DFT results

DFT-r2SCAN gives oxygen-vacancy–hydrogen complex near the interface of an amorphous HfO<sub>2</sub> film on amorphous In<sub>2</sub>O<sub>3</sub> (0.0 Å into the amorphous HfO2 from interface 1) (remark: one site in one model; shallow levels aren't counted; the passivant doesn't stay bonded at the defect; includes a wider rearrangement of the stack; its depth differs with its charge) a stable defect charge from VBM to CBM of amorphous In<sub>2</sub>O<sub>3</sub> of 3 e.